First-principles data

monoclinic YPu2I6 (space group No. 12) was studied in r2SCAN+rVV10, where its layer height h from lowest to highest nucleus equals 4.60 Å, its bulk interlayer spacing equals 7.48 Å and its shortest interatomic distance between layers equals 4.11 Å. rhombohedral BaSrRhZn (space group No. 160) was studied in r2SCAN+rVV10, where its layer height h from lowest to highest nucleus equals 4.00 Å, its monolayer strain on release from the crystal equals 0.7 %, its bulk interlayer spacing equals 8.20 Å and its shortest interatomic distance between layers equals 4.81 Å. Within r2SCAN+rVV10, rhombohedral TaS2 (tantalum disulfide) (space group No. 160) (layer: kind 2 of 2) is found to have a layer height h from lowest to highest nucleus of 3.11 Å, a monolayer strain on release from the crystal of -0.4 %, a bulk interlayer spacing of 6.00 Å and a shortest interatomic distance between layers of 3.49 Å. triclinic CuC2S2O6F6 (copper(II) triflate) (space group No. 2) was studied in r2SCAN+rVV10, where its layer height h from lowest to highest nucleus equals 7.89 Å, its bulk interlayer spacing equals 10.24 Å and its shortest interatomic distance between layers equals 2.90 Å. monoclinic CaHPO3·H2O (space group No. 14) was studied in r2SCAN+rVV10, where its layer height h from lowest to highest nucleus equals 5.74 Å, its bulk interlayer spacing equals 7.07 Å and its shortest interatomic distance between layers equals 1.75 Å. Within r2SCAN+rVV10, orthorhombic CdC10N2H8Br2 (space group No. 65) is found to have a layer height h from lowest to highest nucleus of 4.31 Å, a monolayer strain on release from the crystal of 0.7 %, a bulk interlayer spacing of 6.26 Å and a shortest interatomic distance between layers of 2.39 Å. Within r2SCAN+rVV10, orthorhombic Cd(NH2)I (space group No. 51) is found to have a layer height h from lowest to highest nucleus of 3.89 Å, a bulk interlayer spacing of 6.07 Å and a shortest interatomic distance between layers of 2.92 Å. monoclinic C8H6FKO3 (space group No. 14) was studied in r2SCAN+rVV10, where its layer height h from lowest to highest nucleus equals 17.17 Å, its bulk interlayer spacing equals 17.61 Å and its shortest interatomic distance between layers equals 2.53 Å. rhombohedral Ba2ZnAl (space group No. 160) was studied in r2SCAN+rVV10, where its layer height h from lowest to highest nucleus equals 4.33 Å, its monolayer strain on release from the crystal equals 2.2 %, its bulk interlayer spacing equals 8.83 Å and its shortest interatomic distance between layers equals 4.97 Å. MgGeBr4 (space group C2/m) was studied in r2SCAN+rVV10, where its layer height h from lowest to highest nucleus equals 3.14 Å, its monolayer strain on release from the crystal equals 0.0 %, its bulk interlayer spacing equals 6.27 Å and its shortest interatomic distance between layers equals 3.83 Å. Within r2SCAN+rVV10, Zr3SbSe8 (space group R-3m) is found to have a layer height h from lowest to highest nucleus of 3.12 Å, a monolayer strain on release from the crystal of 0.0 %, a bulk interlayer spacing of 6.27 Å and a shortest interatomic distance between layers of 3.83 Å. rhombohedral Ti5P2Te4 (space group No. 166) was studied in r2SCAN+rVV10, where its layer height h from lowest to highest nucleus equals 16.13 Å, its monolayer strain on release from the crystal equals -0.2 %, its bulk interlayer spacing equals 19.50 Å and its shortest interatomic distance between layers equals 4.01 Å. Within r2SCAN+rVV10, triclinic CuAsO2 (space group No. 2) is found to have a layer height h from lowest to highest nucleus of 1.56 Å, a bulk interlayer spacing of 3.67 Å and a shortest interatomic distance between layers of 3.08 Å. Within r2SCAN+rVV10, monoclinic IrWSe4 (space group No. 8) is found to have a layer height h from lowest to highest nucleus of 3.47 Å, a bulk interlayer spacing of 6.26 Å and a shortest interatomic distance between layers of 3.67 Å. HfHSBr (space group R3m) was studied in r2SCAN+rVV10, where its layer height h from lowest to highest nucleus equals 3.51 Å, its monolayer strain on release from the crystal equals 0.0 %, its bulk interlayer spacing equals 6.61 Å and its shortest interatomic distance between layers equals 3.72 Å. Within r2SCAN+rVV10, rhombohedral TlCaSCl (space group No. 160) is found to have a layer height h from lowest to highest nucleus of 4.80 Å, a monolayer strain on release from the crystal of -0.3 %, a bulk interlayer spacing of 7.77 Å and a shortest interatomic distance between layers of 3.69 Å. Within r2SCAN+rVV10, tetragonal BaCoSi (space group No. 129) is found to have a layer height h from lowest to highest nucleus of 5.69 Å, a monolayer strain on release from the crystal of 0.0 %, a bulk interlayer spacing of 9.92 Å and a shortest interatomic distance between layers of 4.99 Å. MgAs2Se4 (space group R-3m) was studied in r2SCAN+rVV10, where its layer height h from lowest to highest nucleus equals 9.54 Å, its monolayer strain on release from the crystal equals -0.2 %, its bulk interlayer spacing equals 12.53 Å and its shortest interatomic distance between layers equals 3.72 Å. rhombohedral La4Ir2Se (space group No. 166) was studied in r2SCAN+rVV10, where its layer height h from lowest to highest nucleus equals 10.19 Å, its monolayer strain on release from the crystal equals 0.0 %, its bulk interlayer spacing equals 13.66 Å and its shortest interatomic distance between layers equals 4.22 Å. triclinic CdC12N2H10Br2 (space group No. 2) was studied in r2SCAN+rVV10, where its layer height h from lowest to highest nucleus equals 4.60 Å, its bulk interlayer spacing equals 5.65 Å and its shortest interatomic distance between layers equals 2.48 Å. monoclinic NbOBr2 (niobium oxide dibromide) (space group No. 5) was studied in r2SCAN+rVV10, where its layer height h from lowest to highest nucleus equals 4.21 Å, its bulk interlayer spacing equals 6.72 Å and its shortest interatomic distance between layers equals 3.70 Å. Within r2SCAN+rVV10, rhombohedral BSe (boron monoselenide) (space group No. 160) is found to have a layer height h from lowest to highest nucleus of 3.58 Å, a monolayer strain on release from the crystal of 0.0 %, a bulk interlayer spacing of 7.18 Å and a shortest interatomic distance between layers of 4.05 Å. Within r2SCAN+U+rVV10, tetragonal Sr2FeO3Br (space group No. 129) is found to have a layer height h from lowest to highest nucleus of 12.70 Å, a monolayer strain on release from the crystal of -0.3 %, a bulk interlayer spacing of 15.15 Å and a shortest interatomic distance between layers of 3.78 Å. Within r2SCAN+rVV10, orthorhombic Ba4Pt (space group No. 64) is found to have a layer height h from lowest to highest nucleus of 4.97 Å, a bulk interlayer spacing of 7.90 Å and a shortest interatomic distance between layers of 4.61 Å. Within r2SCAN+rVV10, Tl2GeO3 (space group Cmc21) is found to have a layer height h from lowest to highest nucleus of 5.12 Å, a bulk interlayer spacing of 7.87 Å and a shortest interatomic distance between layers of 3.73 Å. Within r2SCAN+rVV10, rhombohedral Sr2NiPd (space group No. 160) is found to have a layer height h from lowest to highest nucleus of 3.87 Å, a monolayer strain on release from the crystal of 1.0 %, a bulk interlayer spacing of 7.87 Å and a shortest interatomic distance between layers of 4.59 Å. Within r2SCAN+rVV10, Sr2CoIr (space group R3m) is found to have a layer height h from lowest to highest nucleus of 4.09 Å, a monolayer strain on release from the crystal of 1.2 %, a bulk interlayer spacing of 8.24 Å and a shortest interatomic distance between layers of 4.65 Å. tetragonal Ba2NiIrSi2 (space group No. 115) was studied in r2SCAN+rVV10, where its layer height h from lowest to highest nucleus equals 5.88 Å, its monolayer strain on release from the crystal equals 0.0 %, its bulk interlayer spacing equals 10.19 Å and its shortest interatomic distance between layers equals 5.03 Å. Within r2SCAN+rVV10, orthorhombic YAlS3 (space group No. 40) is found to have a layer height h from lowest to highest nucleus of 7.37 Å, a bulk interlayer spacing of 10.37 Å and a shortest interatomic distance between layers of 3.61 Å. Within r2SCAN+rVV10, Ta2PdSe2S4 (space group C2/m) is found to have a layer height h from lowest to highest nucleus of 3.63 Å, a bulk interlayer spacing of 5.98 Å and a shortest interatomic distance between layers of 3.44 Å. ScBr3 (space group R-3) was studied in r2SCAN+rVV10, where its layer height h from lowest to highest nucleus equals 3.05 Å, its monolayer strain on release from the crystal equals 0.3 %, its bulk interlayer spacing equals 6.24 Å and its shortest interatomic distance between layers equals 3.86 Å. Within r2SCAN+rVV10, rhombohedral Cd2P2Se6 (cadmium phosphorus triselenide) (space group No. 148) is found to have a layer height h from lowest to highest nucleus of 3.54 Å, a monolayer strain on release from the crystal of 0.0 %, a bulk interlayer spacing of 6.74 Å and a shortest interatomic distance between layers of 3.86 Å.